DFT results

| formula | theory | remark | energy change on adsorbing an isolated atom on the surface (negative if bound) [eV] |
|---|---|---|---|
| single Mo adatom on 2 ML pseudomorphic Nb/Mo(110) | r2SCAN+rVV10 | this method missed its lab check on metal adatoms; the added element's arrangement is assumed | -3.805 |
| single Cu adatom on Pt(1 ML, pseudomorphic)/Ru(0001) | RPBE | the same calculation in r2SCAN+rVV10 missed its lab check on metal adatoms; the added element's arrangement is assumed | -2.457 |
| single Cu adatom on Cu(100) with a 3:1 Cu:In mixed surface layer | RPBE | the same calculation in r2SCAN+rVV10 missed its lab check on metal adatoms; the adatom is metastable, as it's lower once it enters or rearranges the surface; the added element's arrangement is assumed | -2.347 |
| isolated Cu adatom on Ta(110) with 0.25 ML of Cu substituted into the surface layer | RPBE | the same calculation in r2SCAN+rVV10 missed its lab check on metal adatoms; the added element's arrangement is assumed | -3.041 |
| a single Ru adatom on W(110) with Ga in a quarter of its top layer | RPBE | the same calculation in r2SCAN+rVV10 missed its lab check on metal adatoms; the added element's arrangement is assumed | -5.642 |
| single adatom of Mo on Co(0001) with one quarter of its top-layer sites taken by Ru | r2SCAN+rVV10 | this method missed its lab check on metal adatoms; the added element's arrangement is assumed | -3.748 |